First-principles data

Calculations on dissociative attachment (e + OsO → Os⁻ + O, gas phase) with PBE0-D3(BJ)//ωB97X-D3(BJ) (remark: not checked against measurements; a ground state's spin is unsure; lacks the spin-orbit correction) yield a 0 K thermochemical threshold energy of 4.03 eV.
Calculations on the gas-phase dissociative ionization e⁻ + C4F10 → n-C3F7⁺ + CF3 + 2 e⁻ (parent molecule: decafluorobutane) with ωB97M-V//ωB97X-D3(BJ) yield a 0 K thermochemical threshold energy of 12.97 eV.
Calculations on the gas-phase dissociative electron attachment e⁻ + LaHCl2 → LaHCl⁻ + Cl with r2SCAN-D4//ωB97X-D3(BJ) (remark: not checked against measurements) yield a 0 K thermochemical threshold energy of 4.27 eV.
Calculations on the gas-phase dissociative ionization e⁻ + SiHCl2I → SiHCl2 + I⁺ + 2 e⁻ with ωB97M-V//ωB97X-D3(BJ) (remark: not checked against measurements) yield a 0 K thermochemical threshold energy of 13.44 eV.
With PBE0-D3(BJ)//ωB97X-D3(BJ), we obtain for the gas-phase ion-pair process e⁻ + BCl2(OSiH3) → BCl2⁺ + SiH3O⁻ + e⁻ (remark: not checked against measurements) a 0 K thermochemical threshold energy of 10.58 eV.
Calculations on gas-phase ion-pair production with cation rearrangement (e⁻ + Ta(SiCl3)Cl4 → Ta(SiCl3)Cl3⁺ + Cl⁻ + e⁻) with B2GP-PLYP-D3(BJ)//ωB97X-D3(BJ) (remark: not checked against measurements) yield a 0 K thermochemical threshold energy of 7.49 eV.
With ωB97M-V//ωB97X-D3(BJ), we obtain for the gas-phase ion-pair formation e⁻ + SbOF → SbO⁺ + F⁻ + e⁻ (remark: not checked against measurements) a 0 K thermochemical threshold energy of 9.45 eV.
With ωB97M-V//ωB97X-D3(BJ), we obtain for the gas-phase dissociative ionization e⁻ + C2F5I → CF2ICF2 + F⁺ + 2 e⁻ (parent molecule: pentafluoroiodoethane) a 0 K thermochemical threshold energy of 22.69 eV.
Calculations on the gas-phase dissociative ionization e⁻ + ZnCl2(NH3) → ZnCl2⁺ + NH3 + 2 e⁻ with B2GP-PLYP-D3(BJ)//ωB97X-D3(BJ) (remark: not checked against measurements) yield a 0 K thermochemical threshold energy of 12.55 eV.
With B2GP-PLYP-D3(BJ)//ωB97X-D3(BJ), we obtain for the reaction Rh(N2)(g) + e⁻ → Rh(g) + N2⁺(g) + 2e⁻ (remark: not checked against measurements; a ground state's spin is unsure; an atom's spin-orbit lowering may be too small) a 0 K thermochemical threshold energy of 16.55 eV.
With B2GP-PLYP-D3(BJ)//ωB97X-D3(BJ), we obtain for the gas-phase dissociative ionization e⁻ + TeCl3 → TeCl2⁺ + Cl + 2 e⁻ (remark: not checked against measurements) a 0 K thermochemical threshold energy of 10.33 eV.
With B2GP-PLYP-D3(BJ)//ωB97X-D3(BJ), we obtain for the gas-phase dissociative electron attachment e⁻ + Si(SiMe3)F2 → Si(SiMe3)F + F⁻ (remark: not checked against measurements) a 0 K thermochemical threshold energy of 2.26 eV.
Calculations on the gas-phase ion-pair formation e⁻ + AlH2(NEtMe2) → AlH2⁻ + NEtMe2⁺ + e⁻ with B2GP-PLYP-D3(BJ)//ωB97X-D3(BJ) (remark: not checked against measurements) yield a 0 K thermochemical threshold energy of 7.81 eV.
Calculations on the Co(CO)3 + H⁺ + 2e⁻ channel in the electron ionization of gas-phase CoH(CO)3 with B2GP-PLYP-D3(BJ)//ωB97X-D3(BJ) (remark: not checked against measurements; the double hybrid and the other functionals disagree; spin-contaminated) yield a 0 K thermochemical threshold energy of 17.05 eV.
Calculations on the gas-phase dissociative electron attachment e⁻ + SiEtCl2 → SiCl2 + C2H5⁻ with CCSD(T)//ωB97X-D3(BJ) (remark: not checked against measurements) yield a 0 K thermochemical threshold energy of 2.10 eV.
With PBE0-D3(BJ)//ωB97X-D3(BJ), we obtain for the gas-phase dissociative ionization e⁻ + Fe(CO)(NO) → Fe(CO)⁺ + NO + 2 e⁻ (remark: not checked against measurements) a 0 K thermochemical threshold energy of 9.02 eV.
With B2GP-PLYP-D3(BJ)//ωB97X-D3(BJ), we obtain for the gas-phase dissociative ionization e⁻ + RhCp(CO)(N2) → RhCp(N2) + CO⁺ + 2 e⁻ (remark: not checked against measurements; a ground state's spin is unsure) a 0 K thermochemical threshold energy of 16.61 eV.
With CCSD(T)//ωB97X-D3(BJ), we obtain for the gas-phase electron-impact ion-pair formation CF2BrCF2Br + e⁻ → CF2Br⁺ + CF2Br⁻ + e⁻ (parent molecule: 1,2-dibromotetrafluoroethane) (remark: not checked against measurements) a 0 K thermochemical threshold energy of 9.86 eV.
Calculations on the gas-phase ion-pair formation e⁻ + MoCl2(CO) → MoCl(CO)⁺ + Cl⁻ + e⁻ with r2SCAN-D4//ωB97X-D3(BJ) (remark: not checked against measurements; a ground state's spin is unsure) yield a 0 K thermochemical threshold energy of 8.19 eV.
Calculations on the gas-phase ion-pair formation e⁻ + ZnEt(OSiH3) → Zn(OSiH3)⁻ + C2H5⁺ + e⁻ with ωB97M-V//ωB97X-D3(BJ) (remark: not checked against measurements) yield a 0 K thermochemical threshold energy of 8.90 eV.
With B2GP-PLYP-D3(BJ)//ωB97X-D3(BJ), we obtain for the gas-phase dissociative electron attachment e⁻ + SnMe3Et → SnMe3 + C2H5⁻ (remark: not checked against measurements) a 0 K thermochemical threshold energy of 3.10 eV.
With r2SCAN-D4//ωB97X-D3(BJ), we obtain for the reaction MoCl3Br2(g) + e⁻ → MoCl2Br2⁺(g) + Cl(g) + 2e⁻ (remark: not checked against measurements) a 0 K thermochemical threshold energy of 10.45 eV.
Calculations on the CFClI + H⁺ + 2e⁻ channel in the electron ionization of gas-phase CHFClI with PBE0-D3(BJ)//ωB97X-D3(BJ) yield a 0 K thermochemical threshold energy of 17.51 eV.
With r2SCAN-D4//ωB97X-D3(BJ), we obtain for the gas-phase dissociative ionization e⁻ + ZrCpF → ZrCp⁺ + F + 2 e⁻ (remark: not checked against measurements) a 0 K thermochemical threshold energy of 12.36 eV.